Computed values

* amorphous In-Ga-Zn-O (In:Ga:Zn = 5:1:6), Zn atom (bonded to 5 O at 2.02 to 2.22 Å), pristine, quenched model 2: r2SCAN with semicore states (remark: such values missed their lab check; a learned potential made the glass) zinc-67 quadrupolar coupling C_Q 26.3 MHz
* F out-diffusion at the Al/Rh-terminated RhAl(110) surface, 1.3 F atoms/nm², from its most stable site 2.15 to 4.3 Å deep to that on the surface: r2SCAN+rVV10 + harmonic transition-state theory on rescaled rev-vdW-DF2 geometries and vibrations (remark: not checked against measurements) common logarithm of the first-order rate constant (s⁻¹) at 200 °C 8.4, common logarithm of the first-order rate constant (s⁻¹) at 300 °C 9.1, common logarithm of the first-order rate constant (s⁻¹) at 400 °C 9.7
* Si(100)-(2×1) with every dimer capped by one OH and one H, the OH groups aligned on one side of the row, O atom (in CH4O2S, which has no bond to the surface; bonded to H and S; donating an H bond to O) of reacted MeSO3H (split into CH4O2S (with no bond to the surface) and O (on Si)), adsorption density 0.85 nm⁻²: PBEsol ΔSCF on r2SCAN+rVV10 geometries (remark: not checked against measurements; other products may be lower) core-level O 1s binding-energy shift (relative to O bonded to H and S in gaseous MeSO3H) -3.16 eV
* Rh growth on Rh(111) by thermal ALD with (1,3-cyclohexadiene)(ethylcyclopentadienyl)rhodium followed by N2H4, doses: 10 Pa for 2 s then 100 Pa for 10 s, with 5 s purges, chd: 1,3-cyclohexadiene: a mean-field microkinetic model on rev-vdW-DF2 (worse than guessing on published processes) (remark: this model missed its lab check; the model has no sink for the precursor's carbon, so any that stays limits growth; rests on which adsorbates are assumed to crowd each other; the precursor may go on decomposing, so the real window may end far lower; the film may be impure) ALD window lower temperature limit, 50–400 °C scan 350 °C
* clean (110) facet of W, reaction Ru(EtCp)2 → C14H17Ru* + H* (by C-H scission; Ru(EtCp)2 = bis(ethylcyclopentadienyl)ruthenium) at a full inhibitor layer of aniline (bound by aniline → C6H6N* + ½ H2; 2.0 per nm²), less one molecule per cell,, 1.48 nm² periodic slab model: r2SCAN+rVV10 QTAIM charge of the reacting W atom at the transition state 0.35 e, QTAIM charge of the reacting C atom at the transition state -0.53 e, QTAIM charge of the reacting H atom at the transition state -0.18 e
* amorphous In-Ga-Zn-O (In:Ga:Zn = 1:3:2), Ga atom (bonded to 4 O; 3.62 Å from the defect) at interstitial H (charge +1; as a hydroxyl; nearest metals Ga at 2.5 Å, Ga at 2.6 Å, In at 2.9 Å, In at 3.3 Å and Zn at 3.5 Å): LAK on r2SCAN geometries (remark: such values missed their lab check; a learned potential made the glass) C_Q(⁷¹Ga) -14.9 MHz
* alpha-Al2O3 (R-3c), Cr replacing Al, total magnetization (μB): 2 for q = +1, 3 for q = 0: DFT (r2SCAN) (remark: such values missed their lab check) lattice relaxation energy in charge state +1, starting from the relaxed structure of charge state 0 0.99 eV, Huang–Rhys factor for lattice relaxation after the charge-state change 0 → +1, evaluated in charge state +1 11, effective mode energy in charge state +1, one-dimensional +1/0 configuration coordinate 80 meV, lattice relaxation energy in charge state 0, starting from the relaxed structure of charge state +1 1.07 eV, Huang–Rhys factor for lattice relaxation after the charge-state change +1 → 0, evaluated in charge state 0 12, effective mode energy in charge state 0, one-dimensional +1/0 configuration coordinate 83 meV
* MgO, F replacing O, charge +1, atom: O with 6 Mg at 2.08 to 2.14 Å, 2.9 Å from the defect: PBEsol ΔSCF on r2SCAN geometries (remark: such values missed their lab check) EB(O 1s) − EB(O 1s, perfect crystal) 0.47 eV